Computed values

crystal & space group & case & method & remark & result & measured \\
\hline
SnPbGe$_6$S$_3$Se$_5$ & - & freestanding sheet & HSE & doubtful: it includes the strain energy of another functional's geometry & energy of mixing from Sn2Ge6S3Se5 and Pb2Ge6S3Se5 as such sheets -0.818 meV/atom & - \\
NbWO$_4$ & P2$_1$/c, #14 & - & GGA-PBE & - & mean distance from W to its 6 nearest neighbours 2.037 Å & - \\
CoFe & R-3m & (10-10) surface, 3.6 Å film & GGA-PBE & - & net moment 2.29 μB per atom & - \\
SnO$_2$ (stannic oxide) & P3$_1$21, #152 & (0001) facet, 10.4 Å film & GGA-PBEsol & - & ionization potential 7.38 eV & SnO2 (P42/mnm): ionisation energy 8.6 eV \\
CuCrAsBr & R3m, #160 & - & GGA-PBE & - & lattice constant a 3.709 Å; lattice constant c 20.87 Å; density 5.416 g/cm³; mean distance to the nearest neighbour 2.418 Å; shortest distance between two atoms 2.290 Å & - \\
ordered Zr$_{0.5}$Ti$_{0.5}$Si & P2$_1$/m, #11 & - & GGA-PBE & - & density of states within about 0.2 eV of the Fermi level 0.306 states/eV per atom & - \\
ordered Hf$_{0.25}$Zr$_{0.25}$Ti$_{0.5}$O$_2$ & Pm, #6 & neutral $\mathrm{Zr_{Ti}}$ center (site 1 of 2), 24-atom cell, from the pure elements & WC & doubtful: it includes the strain energy of another functional's geometry & defect formation energy -0.86 eV & - \\
ZnGeN$_2$ (zinc germanium nitride) & R3m, #160 & under -0.8% of biaxial strain in the (0001) plane (on the ordered crystal's own axes) & GGA-PBEsol & - & lattice constant a 3.158 Å; lattice constant c 15.84 Å & - \\